Formula & Space group & System & Functional & Remark & Result \\
\hline
monoclinic HfO$_2$ & - & Nb–Ba complex (NbHf–BaHf), charge -2, spin 1/2, about C1 symmetry, nucleus: O with 1 Hf at 1.99 Å, 1 Nb at 1.99 Å and 1 Ba at 2.55 Å, 1.99 Å from the atom with the most spin & r2SCAN on HSE06 geometries & in a test radical the isotropic part was over 25% off the all-electron value & isotropic part of the ¹⁷O hyperfine tensor -0.47 MHz; ¹⁷O dipolar hyperfine coupling T (A∥ = a$_{iso}$ + 2T) -5.02 MHz \\
α-Al$_2$O$_3$ & - & Y–C complex (YAl–CO), charge +3, spin 1/2, about C1 symmetry, nucleus: O with 3 Al at 1.81 to 1.92 Å and 1 Y at 2.48 Å, 2.6 Å from the atom with the most spin & DD-PBE0 on HSE06 geometries & - & isotropic part of the ¹⁷O hyperfine tensor -8.08 MHz; ¹⁷O dipolar hyperfine coupling T (A∥ = a$_{iso}$ + 2T) -3.73 MHz; eQV_zz/h at the ¹⁷O nucleus 2.63 MHz; spin density integrated over the atom's Voronoi cell 0.023 electrons \\
beta-Ga$_2$O$_3$ & C2/m & Si–Ca complex (SiGa–CaGa), charge +1, spin 1/2, on the Ga site with 4 O at a mean 1.84 Å and the Ga site with 6 O at a mean 2.00 Å, about C1 symmetry, nucleus: O with 3 Ga at 1.86 to 1.97 Å, 2.71 Å from the atom with the most spin & DD-PBE0 on HSE06 geometries & - & isotropic part of the ¹⁷O hyperfine tensor -11.2 MHz; ¹⁷O dipolar hyperfine coupling T (A∥ = a$_{iso}$ + 2T) -8.63 MHz; eQV_zz/h at the ¹⁷O nucleus 6.89 MHz; spin density integrated over the atom's Voronoi cell 0.046 electrons \\
baddeleyite (ZrO$_2$) & - & Ga–Ga complex (GaZr–GaZr), charge -1, spin 1/2, about C1 symmetry, nucleus: O with 1 Ga at 1.98 Å and 1 Zr at 2.20 Å, with the most spin & r2SCAN on HSE06 geometries & this charge is never the stable one; in a test radical the isotropic part was over 25% off the all-electron value & isotropic part of the ¹⁷O hyperfine tensor -94.5 MHz; ¹⁷O dipolar hyperfine coupling T (A∥ = a$_{iso}$ + 2T) -114 MHz \\
HfZrO4 & Pc & C on O's site next to La on Zr's site, polar orthorhombic phase, Hf and Zr in alternate (001) planes, charge 0, spin 1/2, on the O site with 1 Hf and 2 Zr at a mean 2.11 Å, about C1 symmetry, nucleus: O with 2 Hf at 2.15 to 2.18 Å and 2 Zr at 2.15 to 2.36 Å, 2.55 Å from the atom with the most spin & PBEsol on HSE06 geometries & - & isotropic part of the ¹⁷O hyperfine tensor -16.9 MHz; ¹⁷O dipolar hyperfine coupling T (A∥ = a$_{iso}$ + 2T) -5.61 MHz; spin density integrated over the atom's Voronoi cell 0.039 electrons \\